Computed values

At the LDA level, the (100) surface of Cd3Zn2S3Se2 (space group Imm2) (4.0 Å film) shows an ionisation energy of 5.85 eV.
According to LAK, cubic I6 Pd1 Rb2(111) (space group Fm-3m) (19.1 Å film) has an ionisation energy of 5.71 eV.
At the HSE level, orthorhombic Li1 O2(001) (space group Pbca) (11.0 Å film) shows an ionisation energy of 6.10 eV.
According to HSEsol, the (110) surface of YScN2 (space group I41/amd) (9.9 Å film) has an ionisation energy of 3.67 eV.
At the MS-PBEl level, orthorhombic Cu2 S1 Se2 Si1(100) (space group Cmc2_1) (17.0 Å film) shows an ionisation energy of 4.88 eV.
At the rev-vdW-DF2 level, the (110) surface of BaSrTe2 (space group P4/mmm) (17.0 Å film) shows an ionisation energy of 4.53 eV.
At the HISS level, monoclinic As2 Ga3 In2 N3(010) (space group Cm) (5.4 Å film) shows an ionisation energy of 5.86 eV.
According to EV93, a sheet of Pd2SeS3 (space group Pc) (1 layer) has an ionisation energy of 4.86 eV.